Calculated properties

| crystal | symmetry | functional | mixing energy relative to Si and Ge in the P63/mmc structure [meV/atom] |
|---|---|---|---|
| wurtzite SiGe | P63mc | rev-vdW-DF2 | 45.67 |